DFT results

According to r2SCAN meta-GGA, hexagonal Hf-Ir-Ga compound Hf6IrGa2 in #189 (8 GPa) has a lattice constant a of 7.680 Å, a lattice constant c of 3.281 Å, a density of 13.90 g/cm³, a mean distance to the nearest neighbour of 2.753 Å and a mean distance from the Ir site to its 6 nearest neighbours of 2.619 Å.
According to MACE-MPA-0 (machine-learned potential), cubic Ni-Cu-In compound Ni4CuIn in #216 has a bulk modulus of 149 GPa.
According to HSE06 hybrid DFT, Bi2GaSbTe6 in Pm (remark: doubtful) has a calculated smallest direct gap of 0.804 eV.
According to DFT (PBEsol), orthorhombic Y-Co-Ir compound YCoIr4 in #65 (10 GPa) has a density of states within about 0.2 eV of the Fermi level of 1.272 states/eV per atom.